Calculations on LaWF6 (lanthanum tungsten fluoride) (Fm-3m) (lattice parameters set to ScWF6 values) with hybrid DFT (HSE06) (remark: doubtful: the result may have an error that comes from the set-up or the analysis) yield a softest optical mode frequency at q = 0 (negative if unstable) of -1616 1/cm.
With DFT (r2SCAN), we obtain for ordered Zr2Ge0.5Si0.5 (I422) (-3% biaxial strain parallel to (100)) a softest optical mode frequency at q = 0 (negative if unstable) of 137.4 1/cm.
With HISS, we obtain for niobium monoselenide (P63/mmc) (lattice parameters set to NbS values) a softest optical mode frequency at q = 0 (negative if unstable) of 190.0 1/cm.
With DFT (r2SCAN), we obtain for aluminum antimonate (Cmcm) a softest optical mode frequency at q = 0 (negative if unstable) of 97.54 1/cm, a Tr(κL)/3 at 300 K of 9.196 W m-1 K-1 and a direction-averaged lattice contribution to the thermal conductivity at 300 K with every element isotopically pure of 9.221 W m-1 K-1.
Calculations on Y3PdMg2 (P4/mmm) with DFT (PBEsol) yield a softest optical mode frequency at q = 0 (negative if unstable) of 66.14 1/cm.
With DFT (r2SCAN), we obtain for In2GaSb3 (indium gallium antimonide) (P3m1) a softest optical mode frequency at q = 0 (negative if unstable) of 24.54 1/cm.
With hybrid DFT (HSE06), we obtain for A15 V3Sn (Pm-3n) a softest optical mode frequency at q = 0 (negative if unstable) of 92.09 1/cm.
With MACE-MPA-0 (machine-learned potential), we obtain for Cd4 S1 Se4 Zn1 (Imm2) (+1.5% [100]/[010] shear strain) a softest optical mode frequency at q = 0 (negative if unstable) of 32.92 1/cm.
With DFT (PBEsol), we obtain for SrCdSn intermetallic (P63mc) a softest optical mode frequency at q = 0 (negative if unstable) of 71.55 1/cm.
Calculations on Na4HgP2 (sodium mercury phosphide) (R-3m) with DFT (PBEsol) yield a softest optical mode frequency at q = 0 (negative if unstable) of 40.07 1/cm, a Tr(κL)/3 at 300 K of 1.943 W m-1 K-1, a κ_lat ⊥ c at 300 K of 2.042 W m-1 K-1, a lattice thermal conductivity κL along c at 300 K of 1.745 W m-1 K-1 and a direction-averaged lattice contribution to the thermal conductivity at 300 K with every element isotopically pure of 1.946 W m-1 K-1.
Calculations on EuMn2Sb2 (europium manganese antimonide) (P-3m1) with DFT (r2SCAN) (remark: not the ground state; doubtful) yield a softest optical mode frequency at q = 0 (negative if unstable) of 65.76 1/cm.
Calculations on Mo2WSe6 (Cm) (at 1 GPa) with r²SCAN+D3(BJ) yield a softest optical mode frequency at q = 0 (negative if unstable) of 117.7 1/cm.
Calculations on Ti2GaGe3 (titanium gallium germanide) (Amm2) with PET-OMAD-S (machine-learned potential) yield a softest optical mode frequency at q = 0 (negative if unstable) of 98.46 1/cm.
Calculations on scandium(III) selenide (C2/m) with DFT (PBEsol) yield a softest optical mode frequency at q = 0 (negative if unstable) of 58.56 1/cm.
Calculations on La2RuTe (lanthanum ruthenium telluride) (R-3m) with DFT (PBEsol) yield a softest optical mode frequency at q = 0 (negative if unstable) of -89.96 1/cm.
With DFT (PBEsol), we obtain for Cd2HgZnS4 (cadmium mercury zinc sulfide) (R3m) (uniaxial [1-100] strain of +1%) a softest optical mode frequency at q = 0 (negative if unstable) of 26.23 1/cm.
With DFT (r2SCAN), we obtain for ZnN6 (zinc nitride) (C2) (-0.8% biaxial strain parallel to (001)) a softest optical mode frequency at q = 0 (negative if unstable) of 50.44 1/cm, an average high-frequency dielectric constant of 2.951 and a n_avg (long-wavelength limit, mean over directions) of 1.718.
With HISS, we obtain for Zr2Ga intermetallic (I4/mcm) a softest optical mode frequency at q = 0 (negative if unstable) of 117.7 1/cm.
With DFT (PBEsol), we obtain for Cl2 Cs2 F4 Ti1 (C2/m) (+0.8% biaxial strain parallel to (001)) a softest optical mode frequency at q = 0 (negative if unstable) of 42.46 1/cm, an average high-frequency dielectric constant of 2.382 and a n_avg (long-wavelength limit, mean over directions) of 1.544.
With rVV10, we obtain for I3 Te1 (Cm) (lattice parameters set to TeBr3 values) a softest optical mode frequency at q = 0 (negative if unstable) of 35.91 1/cm.
With DFT (PBEsol), we obtain for AlNiP (P63/mmc) a softest optical mode frequency at q = 0 (negative if unstable) of -86.50 1/cm.
Calculations on SrIrAs (P63/mmc) with HSE12s yield a softest optical mode frequency at q = 0 (negative if unstable) of 50.04 1/cm.
Calculations on Hg4 Pb2 S3 Se3 (P1) with DFT (r2SCAN) yield a softest optical mode frequency at q = 0 (negative if unstable) of 14.98 1/cm, an average high-frequency dielectric constant of 8.547 and a n_avg (long-wavelength limit, mean over directions) of 2.924.
Calculations on InGa4AlSb6 (indium gallium aluminum antimonide) (P3m1) (uniaxial [11-20] strain of -3%) with MACE-MPA-0 (machine-learned potential) yield a softest optical mode frequency at q = 0 (negative if unstable) of 26.18 1/cm.